Calculated properties

1. CdCr6Ge [Pm-3, #200]: MACE-MPA-0 (machine-learned potential) compression modulus 183 GPa
2. Co4Hf3Ni2Si6 [F222, #22]: DFT-r2SCAN density of electronic states g(E) within roughly 0.4 eV on either side of the Fermi level 0.578 states/eV per atom
3. Ge2NiPt [Pmc21, #26]: DFT-PBE a 3.608 Å, unit-cell parameter b 6.077 Å, length of lattice vector c 5.584 Å, density ρ 10.82 g/cm³, average nearest-neighbor distance ⟨dNN⟩ 2.426 Å, minimum distance from Pt to its nearest neighbors 2.469 Å
4. ordered Hf0.75Zr0.25N [Cmmm, #65]: DFT-PBEsol density of electronic states g(E) within roughly 0.2 eV on either side of the Fermi level 0.296 states/eV per atom
5. O4TiV [Pc, #7], +0.5% [001] uniaxial strain: MACE-MPA-0 (machine-learned potential) energy difference ΔE with respect to the unstrained lattice 0.149 meV/atom, uniaxial tensile stress (negative in compression) 0.941 GPa
6. Ge2Si2TaW [C2/m, #12]: PET-MAD-S 1.6 (machine-learned potential) formation energy from the elements -0.13 eV/atom
7. Hf2O16Si4SnZr [Immm, #71]: DFT-PBE mean atomic volume 10.4 Å³/atom
8. hexagonal Si2W: DFT (LDA) GH 162.0 GPa, VRH-averaged elastic modulus E 398.4 GPa, elastic stiffness constant C11 470.5 GPa, elastic stiffness constant C12 93.65 GPa, elastic stiffness constant C13 157.5 GPa, elastic stiffness constant C33 455.5 GPa [measured: Si2W (I4/mmm): shear modulus 204 GPa, Young's modulus 468 GPa]